First-principles data

double perovskite Sr2YSbO6 by HSE => ΔEf -2.75 eV/atom
Pr3Sb2Te (Immm) by r2SCAN+rVV10 => ΔEf -1.58 eV/atom